Computed values

Crystal & Symmetry & Case & Method & Lattice constant a [Å] & Lattice constant c [Å] & Density [g/cm³] & Mean distance to the nearest neighbour [Å] & Shortest distance from La to its first shell of neighbours [Å] & Longest distance from La to its first shell of neighbours [Å] \\
\hline
La2FeAlO6 & R-3 & -1.5% biaxial strain in the (0001) plane & DFT-PBEsol & 5.283 & 13.14 & 7.160 & 1.995 & 2.473 & 2.810 \\